Task: estimate the PET-OMat-S (machine-learned potential) result for orthorhombic PbSi7 (No. 38) (remark: without LO-TO splitting).
Answer: highest-frequency Γ mode without LO–TO splitting 478 cm-1

Task: estimate the PBEsol result for hexagonal TaNbVN3 (No. 187) (P-6m2-ordered, unlike-pair fraction 14%).
Answer: density of states N(E) averaged over approximately E_F ± 0.4 eV 0.153 states/eV per atom

Q: What does PBE give for SnGeSiN4 (Pm)?
A: The volume per atom is 13.3 Å3/atom.

Task: estimate the PBEsol result for monoclinic ordered Ga0.5Al0.5As (No. 8) (biaxially strained by -1.6% in the (100) plane).
Answer: longest Al–neighbour distance in the first coordination sphere 2.463 Å and ε_zz (z normal to the (100) plane) 0.763 %